Simulation summary

| compound | space group | system | method | Ar vibrational energy ħω (lowest of three modes, frozen host lattice) [meV] | energy quantum of the second-highest of the three localised argon vibrations with the host held fixed [meV] | highest Ar vibrational frequency ħω in the rigid-lattice approximation [meV] |
|---|---|---|---|---|---|---|
| trinickel silicide (Ni₃Si) | Pm3̄m, #221 | point defect Arᵢ, preferred site: substitutional Ar_Si with a Si_Ni antisite and an off-lattice Ni, nearest neighbours of Ar: 11 Ni, 1 Si | DFT (r2SCAN) | 22 | 25 | 33 |